Calculated properties

Q: What does ωB97M-V//ωB97X-D3(BJ) give for the reaction CF$_{3}$CF$_{2}$CH$_{3}$(g) + e⁻ → CH$_{3}$CF$_{2}$CF$_{2}$⁺(g) + F(g) + 2e⁻ (parent molecule: 1,1,1,2,2-pentafluoropropane)?
A: The thermochemical threshold E$_{th}$(0 K) is 13.86 eV.

Task: estimate the HSE06 on r²SCAN geometries result for an H atom (neighbours Ga at 1.65 Å (which has 3 O), Zn at 1.75 Å (3 O); nearest O at 2.78 and 2.82 Å) at an O vacancy holding one H (charge +1; as H on metal; the missing O was bonded to 2 Ga and 1 Zn; nearest metals Ga at 1.8 Å, Zn at 1.8 Å, Ga at 2.9 Å, Zn at 3.8 Å and Ga at 3.9 Å) in am-InGaZnO$_{4}$ (remark: such values missed their lab check, which had only other elements; a learned potential made the glass).
Answer: ²H quadrupole coupling C_Q (eQV_zz/h) 0.072 MHz and asymmetry parameter η of the electric field gradient tensor 0.29

Q: What does HSE06-D3(BJ)//r²SCAN+rVV10 give for the reaction O-H* + SiH3Me → O-SiH2Me* + H2 (SiH3Me = methylsilane) on amorphous Si2N2O with 1.7 NH2, 3.4 OH and 3.4 NH per nm² (1.18 nm² cell) (remark: r2SCAN+rVV10 missed its lab check on barriers; its edge-sharing tetrahedra may be unusually reactive; one patch of a glass that a learned potential made; the slab has a lower form)?
A: The E$_{a}$ from the adsorbed state is 1.38 eV and the energy of the transition state with respect to the separated reactants is 0.91 eV.

Q: What does DD-PBE0 on r²SCAN geometries give for an extra Zn atom in amorphous SiOₓ with x = 1.5 (charge +2, Fermi level at mid-gap, mean over cells' lowest sites) (remark: not checked against measurements; the glass is a bond-switching model)?
A: The insertion energy relative to an isolated Zn atom is 2.27 eV.

Q: What does PBEsol ΔSCF on r²SCAN+rVV10 geometries give for a surface O atom (bonded to 3 Hf, and to Mo of the adsorbate; 1.5 Å below the adsorbate-free surface's top heavy atom) beside the adsorbed product of the step O-MoO2Cl* + H2O → O-MoO2(OH)* + HCl (earlier: MoO2Cl2 binds at O-H and loses Cl as HCl) on hydroxylated monoclinic HfO$_{2}$($\bar{1}$11) surface (2.3 terminal OH/nm², 2.3 bridging OH/nm²) (coverage 0.76 per nm²) (remark: its lab check passed, but had no case like this; the product may have lower forms)?
A: The oxygen 1s ionisation energy referred to the adsorbate-free surface's vacuum level after calibration against a single measured line is 535.40 eV and the O 1s BE shift from the substrate signal is 0.05 eV.

Task: estimate the transition-state theory on HSE06-D3(BJ)//r²SCAN+rVV10 result for the reaction Ru(PhEt)(Et-chd) → Ru(PhEt)* + Et-chd (Ru(PhEt)(Et-chd) = (1-ethyl-1,4-cyclohexadiene)(ethylbenzene)ruthenium) at a full inhibitor layer of acetic acid (bound by AcOH + NH2* → C2H3O2* + NH3; 4.3 per nm²) on amorphous Si$_{3}$N$_{4}$ surface with 4.3 NH$_{2}$ nm⁻² and 4.3 NH nm⁻² (1.16 nm² cell, gas at 10 Pa) (remark: not checked against measurements; a spectator ligand has slipped on or left its metal; crowded by its periodic images; from a constrained structure, not a true saddle; its edge-sharing tetrahedra may be unusually reactive; one patch of a glass that a learned potential made; the products lie above the transition state; the separated products may be too high; the slab has a lower form; with estimated vibrations).
Answer: log₁₀ of the net reaction rate per surface site (s⁻¹) at 150 °C, side reactions ignored -21.2, log₁₀ of the net reaction rate per surface site (s⁻¹) at 250 °C, side reactions ignored -17.0 and log₁₀ of the net reaction rate per surface site (s⁻¹) at 350 °C, side reactions ignored -14.2

Task: estimate the PBEsol ΔSCF on r²SCAN+rVV10 geometries result for an O atom (bonded to H and C; donating an H bond to O) of intact adsorbed acetic acid on 0.5 ML O(3-fold hollow)/Mo(110)-(2×1) (coverage 0.89 per nm²) (remark: not checked against measurements).
Answer: XPS chemical shift of O 1s vs. O bonded to H and C in the free AcOH molecule, corrected by adding the adsorbate-free surface's work function -1.60 eV

Task: estimate the RPBE result for Ru in P6$_{3}$/mmc (under a constant hydrostatic pressure of 8 GPa, in tension along [0001], other stresses relaxed, stress and strain counted from the hydrostatic state) (remark: past the first instability in r2SCAN).
Answer: true stress in tension at 25% strain 51.5 GPa

Q: What does scalar-relativistic r²SCAN give for an isolated neutral N–Hf atom pair (lowest electronic state found, classical scattering by the repulsive part of the potential, Hf striking N at rest, by laboratory energy) (remark: not checked against measurements)?
A: The nuclear stopping cross-section S$_{n}$(E) at E = 1374 eV is 486 eV Å², the nuclear stopping cross-section S$_{n}$(E) at E = 4123 eV is 909 eV Å², the nuclear stopping cross-section S$_{n}$(E) at E = 13743 eV is 1560 eV Å² and the nuclear stopping cross-section S$_{n}$(E) at E = 41229 eV is 2240 eV Å².

Task: estimate the LAK on r²SCAN geometries result for R3m InGaZnO$_{4}$ with Ge substituted for 6.25% of the Zn atoms (7.7×10²⁰ cm⁻³) (crystal with Ga and Zn in separate layers, periodic array of neutral dopants, at the undoped r2SCAN lattice, no spin-orbit coupling) (remark: not checked against measurements).
Answer: Fermi level relative to the conduction band minimum of the undoped host at the same electron concentration with a jellium background 1.390 eV

Q: What does r2SCAN give for Ti-doped InGaZnO$_{4}$ (R3m, 25% of Zn sites substituted, 3.1×10²¹ cm⁻³) (crystal with Ga and Zn in separate layers, periodic array of neutral dopants, at the undoped r2SCAN lattice, no spin-orbit coupling) (remark: not checked against measurements; dopant states pin the Fermi level, so the carrier count is an estimate; the valence band edge is ill-defined)?
A: The doping-induced energy shift of the lowest VBM sublevel, majority spin is -2.036 eV, the majority-spin VB edge spectral weight in the lowest split component is 8 %, the change in energy with doping of the next-to-lowest level split from the top of the valence band, for majority spin is -1.017 eV, the majority-spin spectral weight of the second-lowest VBM sublevel is 14 %, the shift on doping of the third-lowest level into which the valence band edge splits (majority spin) is -0.874 eV and the spectral weight of the third-lowest level into which the valence band edge splits (majority spin) is 10 %.

Task: estimate the PBEsol on HSE06 geometries result for a complex of phosphorus replacing silicon and the silicon vacancy in low quartz (SiO$_{2}$) (charge 0, spin 1/2, about C1 symmetry, nucleus: Si with 4 O at 1.61 to 1.62 Å, 3.11 Å from the atom with the most spin) (remark: the isotropic part lacks core polarization).
Answer: isotropic part of the ²⁹Si hyperfine tensor 0.12 MHz and anisotropic HF interaction constant b for ²⁹Si (defined by A∥ = a + 2b) -0.40 MHz